cyclo[C(C)CCCHCHCH]* → CCCHCHCHCC* on Ru(10-15) by rev-vdW-DF2 (remark: this method missed its lab check) -> activation barrier from the adsorbed reactant 0.90 eV
two-atom system of uncharged F and Rb in free space, energy: CM frame, scattering: classical, potential: repulsive part, state: lowest found by scalar-relativistic CCSD(T) (remark: not checked against measurements) -> momentum-transfer cross section (at 100 eV) 2.76 Å², momentum-transfer cross section (at 300 eV) 1.66 Å², momentum-transfer cross section (at 1000 eV) 0.811 Å², momentum-transfer cross section (at 3000 eV) 0.363 Å²
polar orthorhombic (Pca21) HfO₂ with Sr on 6.25% of the cation sites and compensating vacancies on 3.12% of the O sites, with the dopants filling adjacent cation planes in turn, normal to the polar phase's b axis, no applied stress or strain, modeled with a Hf₃₀Sr₂O₆₂ cell by DFT (LDA) (remark: not checked against measurements) -> Hill bulk modulus 214 GPa, Hill shear modulus 104 GPa
two-atom system of uncharged Cu and W in free space, lowest electronic state found, relative to the separated-atom limit by scalar-relativistic LDA (remark: not checked against measurements; lacks spin-orbit coupling, which matters here) -> interaction energy (1 Å apart) 144.0 eV, interaction energy (1.1 Å apart) 87.15 eV, interaction energy (1.2 Å apart) 52.66 eV, interaction energy (1.3 Å apart) 31.63 eV, interaction energy (1.4 Å apart) 18.69 eV, interaction energy (1.5 Å apart) 10.60 eV